Calculated properties

[DFT (PBEsol)] orthorhombic CoMo₅W₂ in Pmmm, #47: aggregate compressional wave velocity V_P = 5.835 km/s, polycrystalline transverse sound velocity = 3.001 km/s, Debye temperature from elastic constants = 407.1 K
[MACE-MPA-0 (machine-learned potential)] cubic Cs₂IrNaO₆ in Fm3̄m, #225: aggregate compressional wave velocity V_P = 3.254 km/s, polycrystalline transverse sound velocity = 1.432 km/s, Debye temperature from elastic constants = 185.7 K
[DFT (PBEsol)] Co3PdNi2 in P2/m: aggregate compressional wave velocity V_P = 6.151 km/s, polycrystalline transverse sound velocity = 3.352 km/s, Debye temperature from elastic constants = 497.0 K
[MACE-MPA-0 (machine-learned potential)] γ′-AlNi₃ in Pm3̄m, #221: aggregate compressional wave velocity V_P = 5.910 km/s, polycrystalline transverse sound velocity = 3.174 km/s, Debye temperature from elastic constants = 470.4 K [measured: Debye temperature = 467 K (Cu3Au type, calorimetric, from fit over 10 to 15 K, heat capacity)]
[PET-OMAD-S (machine-learned potential)] cubic AuCaCuLa in F4̄3m, #216: aggregate compressional wave velocity V_P = 3.364 km/s, polycrystalline transverse sound velocity = 1.682 km/s, Debye temperature from elastic constants = 196.0 K
[PET-OMAD-S (machine-learned potential)] cubic Be₃HgS₄ in P4̄3m, #215: aggregate compressional wave velocity V_P = 5.621 km/s, polycrystalline transverse sound velocity = 3.045 km/s, Debye temperature from elastic constants = 396.5 K
[PET-MAD-S 1.6 (machine-learned potential)] monoclinic Al₂GaIn₃N₆ in Cm, #8: aggregate compressional wave velocity V_P = 6.873 km/s, polycrystalline transverse sound velocity = 3.771 km/s, Debye temperature from elastic constants = 533.1 K
[PET-OMat-S (machine-learned potential)] cubic C₂Co₆GaMg in Fm3̄m, #225: aggregate compressional wave velocity V_P = 6.832 km/s, polycrystalline transverse sound velocity = 3.771 km/s, Debye temperature from elastic constants = 570.9 K
[PET-OMat-S (machine-learned potential)] cubic NbPt₂ in Fd3̄m, #227: aggregate compressional wave velocity V_P = 4.827 km/s, polycrystalline transverse sound velocity = 2.536 km/s, Debye temperature from elastic constants = 329.5 K
[MACE-MPA-0 (machine-learned potential)] cubic CdCu₄Zr in F4̄3m, #216: aggregate compressional wave velocity V_P = 4.744 km/s, polycrystalline transverse sound velocity = 2.459 km/s, Debye temperature from elastic constants = 334.8 K
[SevenNet-l3i5 (machine-learned potential)] TaIr2 in Fd-3m, on the lattice of TaCo2: aggregate compressional wave velocity V_P = 6.014 km/s, polycrystalline transverse sound velocity = 2.894 km/s, Debye temperature from elastic constants = 415.5 K
[DFT (LDA)] tetragonal FeIrNi₆ in P4/mmm, #123: aggregate compressional wave velocity V_P = 5.868 km/s, polycrystalline transverse sound velocity = 3.017 km/s, Debye temperature from elastic constants = 456.6 K
[MACE-MPA-0 (machine-learned potential)] cubic CCd₂Ti₆ in Fm3̄m, #225: aggregate compressional wave velocity V_P = 5.377 km/s, polycrystalline transverse sound velocity = 2.700 km/s, Debye temperature from elastic constants = 355.9 K
[DFT (PBEsol)] TiAgCo2 in P4/mmm: aggregate compressional wave velocity V_P = 6.034 km/s, polycrystalline transverse sound velocity = 3.333 km/s, Debye temperature from elastic constants = 474.8 K
[SevenNet-0 (machine-learned potential)] Hf6WSi in Pm-3: aggregate compressional wave velocity V_P = 3.524 km/s, polycrystalline transverse sound velocity = 1.530 km/s, Debye temperature from elastic constants = 191.1 K
[PET-OMat-S (machine-learned potential)] cubic CdCu₄In in F4̄3m, #216: aggregate compressional wave velocity V_P = 4.112 km/s, polycrystalline transverse sound velocity = 2.038 km/s, Debye temperature from elastic constants = 276.4 K